hybrid DFT (HSE06) predicts that the neutral V_Pd defect in TiPt9Pd2 (space group P4/mmm) (cell size N_atoms = 24) has an electronic DOS in a window of about ±0.4 eV centered on the Fermi energy of 0.742 states/eV per atom.

rVV10 gives the neutral S_Se defect in NbSnS2Se2 (space group P-3m1) (cell size N_atoms = 24) an electronic DOS in a window of about ±0.4 eV centered on the Fermi energy of 0.357 states/eV per atom.